DFT results

Within DFT-PBEsol, MoTi₃N₄ (space group Pmmm) is found to have an elastic Debye temperature of 780.3 K.

YAgSe2 (space group P-3m1) was studied in DFT-PBEsol, where its elastic Debye temperature equals 219.0 K.

Be₂ZnSe₂Te (space group I4̄m2) was studied in DFT-PBEsol, where its elastic Debye temperature equals 339.9 K.

InGa2BAs4 (space group Pm) was studied in DFT-PBEsol, where its elastic Debye temperature equals 329.0 K.

EuGe2-type calcium disilicide was studied in DFT-PBEsol, where its elastic Debye temperature equals 436.8 K.

Within DFT-PBEsol, YAlO3 (space group R-3) is found to have an elastic Debye temperature of 564.9 K.

Within PET-OMAD-S (machine-learned potential), ZnPbSn2S2Se2 (space group P2/m) is found to have an elastic Debye temperature of 209.8 K.

BaInPdCd (space group R3m) was studied in DFT-PBEsol, where its elastic Debye temperature equals 181.5 K.

AlIn3SbAs3 (space group Pm) was studied in PET-OMat-S (machine-learned potential), where its elastic Debye temperature equals 231.8 K.

BaAs2P (space group C2/m) was studied in DFT-PBEsol, where its elastic Debye temperature equals 238.8 K.

K₄SiCN₄ (space group C2/m) was studied in PET-OMat-S (machine-learned potential), where its elastic Debye temperature equals 285.1 K.

Within DFT-PBEsol, ScZn₃AlO₆ (space group R3m) is found to have an elastic Debye temperature of 510.2 K.

Within PET-MAD-S 1.6 (machine-learned potential), In2Al3As2Sb3 (space group Imm2) is found to have an elastic Debye temperature of 257.0 K.

CsBeAs (space group P6̄m2) was studied in DFT-PBEsol, where its elastic Debye temperature equals 273.1 K.

Sn₃Si₆C (space group Imm2) was studied in PET-OMat-S (machine-learned potential), where its elastic Debye temperature equals 375.6 K.

Within PET-OMat-S (machine-learned potential), Ag₂SiSe₃ (space group Cmc2₁) is found to have an elastic Debye temperature of 185.0 K.